Simulation summary

When IrSbAs (P21/c) is measured, the density is 11.04 g/cm³ (arsenopyrite, 298 K). According to r²SCAN, monoclinic IrSbAs [P2$_1$/c] has a density of 10.81 g/cm³, an energy above competing phases of -30 meV/atom and a cohesive energy of 4.70 eV/atom.